{"formula": "cation-codoped polar orthorhombic Hf0.5Zr0.5O2 containing Al (3.12% of cation sites) and Ta (3.12% of cation sites)", "case": "fully relaxed, one Hf15Zr15AlTaO64 SQS, uniform shift-across (SA) switching path through Pbcm, O passing through the cation planes", "xc": "r2SCAN+rVV10", "remark": "not checked against measurements", "polarization reversal barrier [meV per formula unit]": 145.6, "energy of the switched state relative to the initial state, with the dopant sites unchanged [meV per formula unit]": -1.0, "switched charge density along c divided by two (P_s) [μC/cm2]": 70.5}
{"formula": "cation-codoped polar orthorhombic ZrO2 containing Y (6.25% of cation sites) and Ta (6.25% of cation sites)", "case": "(001) thin film, in-plane biaxial strain 0%, one Zr28Y2Ta2O64 quasirandom supercell, homogeneous ferroelectric switching with the path passing through the tetragonal polymorph", "xc": "HSE06 on r2SCAN+rVV10 geometries", "remark": "not checked against measurements; probably an upper bound", "polarization reversal barrier [meV per formula unit]": 37.8}
{"formula": "Al,Ce-codoped polar orthorhombic (Pca2_1) HfO2 with Al on 6.25% and Ce on 3.12% of the cation sites and compensating vacancies on 1.56% of the O sites", "case": "fully relaxed, one Hf29Al2CeO63 SQS, uniform shift-across (SA) switching path through Pbcm, O passing through the cation planes", "xc": "r2SCAN+rVV10", "remark": "not checked against measurements; includes an atom's hop to another site", "polarization reversal barrier [meV per formula unit]": 164.5, "energy of the switched state relative to the initial state, with the dopant sites unchanged [meV per formula unit]": 18.2, "switched charge density along c divided by two (P_s) [μC/cm2]": 75.9}
{"formula": "Hf0.5Zr0.5O2 with niobium on 12.5% of its cation sites and charge-compensating vacancies on 3.12% of its cation sites, in the polar orthorhombic Pca2_1 phase", "case": "mechanically free, single SQS configuration Zr14Hf13Nb4O64, uniform polarization flip, spacer layers turn polar and polar layers turn into spacers", "xc": "DFT-PBEsol", "remark": "not checked against measurements", "polarization reversal barrier [meV per formula unit]": 55.4, "energy of the switched state relative to the initial state, with the dopant sites unchanged [meV per formula unit]": 10.1, "switched charge density along c divided by two (P_s) [μC/cm2]": 57.1}
{"formula": "o-HfO2 (Pca2₁, polar)", "case": "(001) film, biaxial strain ε = +1%, uniform switching, spacer layer becoming polar and polar layer becoming spacer", "xc": "DFT (LDA)", "remark": "not checked against measurements", "polarization reversal barrier [meV per formula unit]": 84.5, "switched charge density along c divided by two (P_s) [μC/cm2]": 53.9}
{"formula": "Ga/F co-substituted polar orthorhombic Hf0.5Zr0.5O2, Ga at 3.12% of the cation sublattice and F at 1.56% of the anion sublattice", "case": "fully relaxed, one Zr16Hf15GaO63F SQS, uniform shift-across (SA) switching path through Pbcm, O passing through the cation planes", "xc": "r2SCAN+rVV10", "remark": "not checked against measurements", "polarization reversal barrier [meV per formula unit]": 138.4, "energy of the switched state relative to the initial state, with the dopant sites unchanged [meV per formula unit]": -0.7, "switched charge density along c divided by two (P_s) [μC/cm2]": 68.7}
{"formula": "O-substituted wurtzite Al0.67Sc0.33N (anion-site fraction 12.5%) with compensating cation vacancies (cation-site fraction 4.17%)", "case": "zero stress, single Al30Sc16N42O6 SQS, lowest-energy unconstrained switching path found, 48 f.u. reversed", "xc": "HSE06 on r2SCAN+rVV10 geometries", "remark": "not checked against measurements", "polarization reversal barrier [meV per formula unit]": 64.7}
{"formula": "oxygen-deficient ferroelectric o-phase Hf0.75Zr0.25O2 (Pca2_1), uncompensated, O-site vacancy fraction 4.69%", "case": "zero stress, single Hf24Zr8O61 SQS, lowest-energy unconstrained switching path found, 32 f.u. reversed", "xc": "r2SCAN+rVV10", "remark": "not checked against measurements; the saddle is unconfirmed; a path that begins at a vacancy wasn't tried", "polarization reversal barrier [meV per formula unit]": 60.8}
{"formula": "vacancy-compensated Sc-doped Pca2₁ Hf0.5Zr0.5O2, Sc on 6.25% of cation sites and vacancies on 1.56% of O sites", "case": "(001) thin film, in-plane biaxial strain -1%, one Hf15Zr15Sc2O63 quasirandom supercell, homogeneous ferroelectric switching with the path passing through the tetragonal polymorph", "xc": "HSE06 on r2SCAN+rVV10 geometries", "remark": "not checked against measurements", "polarization reversal barrier [meV per formula unit]": 45.6}
{"formula": "polar orthorhombic (Pca21) Hf0.5Zr0.5O2 with C on 3.12% of the cation sites", "case": "stress-free, single Zr16Hf15CO64 special quasirandom structure, collective polarization reversal through the nonpolar tetragonal intermediate", "xc": "r2SCAN+rVV10", "remark": "not checked against measurements; the tetragonal structure is distorted", "polarization reversal barrier [meV per formula unit]": 89.5, "energy of the switched state relative to the initial state, with the dopant sites unchanged [meV per formula unit]": -0.1, "switched charge density along c divided by two (P_s) [μC/cm2]": 51.4}
{"formula": "vacancy-compensated Sc-doped Pca2₁ ZrO2, Sc on 6.25% of cation sites and vacancies on 1.56% of O sites", "case": "(111) thin film, in-plane biaxial strain -1%, one Zr30Sc2O63 quasirandom supercell, homogeneous ferroelectric switching with the path passing through the tetragonal polymorph", "xc": "DFT (LDA)", "remark": "not checked against measurements; probably an upper bound", "polarization reversal barrier [meV per formula unit]": 24.1}
{"formula": "polar orthorhombic (Pca21) ZrO2 with Ge on 6.25% of the cation sites", "case": "(001) film under -3% biaxial strain, one quasirandom Zr30Ge2O64 supercell, lowest of the unconstrained polarization-reversal paths found, 32 f.u. reversed", "xc": "DFT-r2SCAN", "remark": "not checked against measurements; the path passes a structure below both polar states", "polarization reversal barrier [meV per formula unit]": 7.8}
{"formula": "wurtzite Zn0.67Mg0.33O with 2.08% uncompensated vacancies on the oxygen sublattice", "case": "zero stress, single Zn32Mg16O47 SQS, lowest-energy unconstrained switching path found, 48 f.u. reversed", "xc": "DFT-PBEsol", "remark": "not checked against measurements; its saddle is one of uniform reversal", "polarization reversal barrier [meV per formula unit]": 58.8}
{"formula": "wurtzite Al0.75Sc0.25N with Zn on 4.17% of the cation sites and O on 4.17% of the anion sites", "case": "stress-free, one quasi-random Al34Sc12Zn2N46O2 cell, lowest unconstrained path found for polarization reversal in 48 formula units", "xc": "HSE06 on r2SCAN+rVV10 geometries", "remark": "not checked against measurements", "polarization reversal barrier [meV per formula unit]": 73.0}
{"formula": "vacancy-compensated Ca-doped Pca2₁ ZrO2, Ca on 3.12% of cation sites and vacancies on 1.56% of O sites", "case": "-2% biaxially strained (001) film, disorder represented by a single Zr31CaO63 SQS, concerted polarization flip via Pbcm as the oxygens pass between cations from one side of their plane to the other", "xc": "DFT (LDA)", "remark": "not checked against measurements", "polarization reversal barrier [meV per formula unit]": 121.1, "energy of the switched state relative to the initial state, with the dopant sites unchanged [meV per formula unit]": -0.1, "switched charge density along c divided by two (P_s) [μC/cm2]": 65.6}
{"formula": "cation-codoped polar orthorhombic ZrO2 containing Lu (3.12% of cation sites) and Nb (3.12% of cation sites)", "case": "fully relaxed, one Zr30LuNbO64 SQS, uniform shift-across (SA) switching path through Pbcm, O passing through the cation planes", "xc": "r2SCAN+rVV10", "remark": "not checked against measurements", "polarization reversal barrier [meV per formula unit]": 129.1, "energy of the switched state relative to the initial state, with the dopant sites unchanged [meV per formula unit]": 0.1, "switched charge density along c divided by two (P_s) [μC/cm2]": 66.6}
{"formula": "cation-codoped polar orthorhombic HfO2 containing La (3.12% of cation sites) and Nb (3.12% of cation sites)", "case": "mechanically free, single SQS configuration Hf30LaNbO64, uniform polarization flip, spacer layers turn polar and polar layers turn into spacers", "xc": "DFT (LDA)", "remark": "not checked against measurements; another path to the same state is lower", "polarization reversal barrier [meV per formula unit]": 121.2}
{"formula": "wurtzite AlN alloyed with La at 8.33% of the cation sites", "case": "Al44La4N48 SQS (one configuration), (0001) film strained biaxially by -2%, homogeneous +P to -P or reverse switching through the layered hexagonal structure", "xc": "HSE06 on r2SCAN+rVV10 geometries", "remark": "not checked against measurements", "polarization reversal barrier [meV per formula unit]": 543.5}
{"formula": "wurtzite GaN alloyed with Sc at 33.3% of the cation sites", "case": "Ga32Sc16N48 SQS (one configuration), (0001) film strained biaxially by -1%, homogeneous +P to -P or reverse switching through the layered hexagonal structure", "xc": "HSE06 on r2SCAN+rVV10 geometries", "remark": "not checked against measurements", "polarization reversal barrier [meV per formula unit]": 387.6}
{"formula": "polar orthorhombic (Pca21) Hf0.5Zr0.5O2 with Ce on 6.25% of the cation sites", "case": "-3% biaxially strained (111) film, disorder represented by a single Hf15Zr15Ce2O64 SQS, concerted polarization flip via Pbcm as the oxygens pass between cations from one side of their plane to the other", "xc": "DFT-PBEsol", "remark": "not checked against measurements", "polarization reversal barrier [meV per formula unit]": 119.8, "energy of the switched state relative to the initial state, with the dopant sites unchanged [meV per formula unit]": 9.1, "switched charge density along c divided by two (P_s) [μC/cm2]": 66.5}
{"formula": "vacancy-compensated Sr-doped Pca2₁ HfO2, Sr on 3.12% of cation sites and vacancies on 1.56% of O sites", "case": "-2% biaxially strained (111) film, disorder represented by a single Hf31SrO63 SQS, concerted polarization flip via Pbcm as the oxygens pass between cations from one side of their plane to the other", "xc": "HSE06 on r2SCAN+rVV10 geometries", "remark": "not checked against measurements", "polarization reversal barrier [meV per formula unit]": 165.9}
{"formula": "polar orthorhombic (Pca21) Hf0.5Zr0.5O2 with Si on 6.25% of the cation sites", "case": "fully relaxed, one Hf15Zr15Si2O64 SQS, uniform shift-across (SA) switching path through Pbcm, O passing through the cation planes", "xc": "DFT-PBEsol", "remark": "not checked against measurements", "polarization reversal barrier [meV per formula unit]": 181.7, "energy of the switched state relative to the initial state, with the dopant sites unchanged [meV per formula unit]": -2.0, "switched charge density along c divided by two (P_s) [μC/cm2]": 80.0}
{"formula": "vacancy-compensated Ca-doped Pca2₁ Hf0.5Zr0.5O2, Ca on 3.12% of cation sites and vacancies on 1.56% of O sites", "case": "(001) thin film, in-plane biaxial strain +2%, one Zr16Hf15CaO63 quasirandom supercell, homogeneous ferroelectric switching with the path passing through the tetragonal polymorph", "xc": "HSE06 on r2SCAN+rVV10 geometries", "remark": "not checked against measurements; the tetragonal structure is no minimum here, so the path may pass by others", "polarization reversal barrier [meV per formula unit]": 49.6}
{"formula": "wurtzite AlN with La on 16.7% of the cation sites", "case": "(0001) film at +1% biaxial strain, one quasi-random Al40La8N48 cell, lowest unconstrained path found for polarization reversal in 48 formula units", "xc": "r2SCAN+rVV10", "remark": "not checked against measurements", "polarization reversal barrier [meV per formula unit]": 46.2}